| Crystal | Space group | System | Functional | Remark | Result |
|---|---|---|---|---|---|
| Ti2AlN | P63/mmc | interstitial Mn | RPBE on r2SCAN geometries | - | magnetic moment on the Mn atom 1.96 μB |
| molybdenum | Im-3m, #229 | substitutional Mn-Mn pair on Mo sites, 108-site supercell, 4.48 Å apart on lattice sites 4.46 Å apart, 2 shared host neighbours, parallel moments | DFT (r2SCAN) | the functionals find different magnetic states; this functional magnetizes the host in some of these cells, perhaps spuriously | magnetic moment on the Mn atom 3.44 μB |
| TiSi2 | Cmcm | Mn migration by the vacancy mechanism, on Ti's site, paired with a vacancy of Ti, axes a < c < b | PBEsol on r2SCAN geometries | - | local magnetic moment on Mn in the transition state 0.58 μB |